DFT results

Tl2Cu(CO3)2 (space group P21/c) by DFT-r2SCAN → elastic stiffness C11 42.6 GPa, elastic stiffness C12 20.1 GPa, elastic stiffness C13 17.8 GPa, elastic stiffness C22 52.8 GPa, elastic stiffness C23 18.3 GPa, elastic stiffness C33 38.1 GPa
beta-WB by DFT-r2SCAN → elastic stiffness C11 586 GPa, elastic stiffness C12 261 GPa, elastic stiffness C13 225 GPa, elastic stiffness C22 580 GPa, elastic stiffness C23 261 GPa, elastic stiffness C33 591 GPa
ZnTaO3F (space group P-1) by DFT-r2SCAN → elastic stiffness C24 23.3 GPa, elastic stiffness C25 9.6 GPa, elastic stiffness C26 -22.8 GPa, elastic stiffness C34 29.5 GPa, elastic stiffness C35 36.3 GPa, elastic stiffness C36 -31.3 GPa
calcium lanthanum palladium phosphide (CaLaPd₂P₂) (space group P3̄m1, no. 164) by DFT-r2SCAN → elastic stiffness C11 190 GPa, elastic stiffness C12 101 GPa, elastic stiffness C13 46.4 GPa, elastic stiffness C33 126 GPa, elastic stiffness C44 37.9 GPa, elastic stiffness C14 -9.3 GPa
yellow-phase CsSnI₃ by r2SCAN+rVV10 → elastic stiffness C44 9.7 GPa, elastic stiffness C55 7.9 GPa, elastic stiffness C66 11.3 GPa
intermetallic La₃MgAl₂ (space group P3̄m1, no. 164) by DFT-r2SCAN → elastic stiffness C11 93.5 GPa, elastic stiffness C12 26.8 GPa, elastic stiffness C13 13.4 GPa, elastic stiffness C33 103 GPa, elastic stiffness C44 23.7 GPa, elastic stiffness C14 -14.0 GPa
intermetallic Hf₂Ti₃Zn₃ (space group Pmmm, no. 47) by DFT-r2SCAN → elastic stiffness C11 155 GPa, elastic stiffness C12 69.6 GPa, elastic stiffness C13 94.6 GPa, elastic stiffness C22 150 GPa, elastic stiffness C23 88.3 GPa, elastic stiffness C33 149 GPa
Ti9C2N4 (space group P-3c1) by DFT-r2SCAN → elastic stiffness C11 382 GPa, elastic stiffness C12 179 GPa, elastic stiffness C13 130 GPa, elastic stiffness C33 432 GPa, elastic stiffness C44 134 GPa, elastic stiffness C14 7.3 GPa